Compound	Space group	Theory	Remark	E_mix (ref. SrTl2O2 and BaTl2O2, both R-3m) [meV/atom]
BaSrTl4O4	P2/m	r2SCAN+D4	doubtful: it includes the strain energy of another functional's geometry	6.324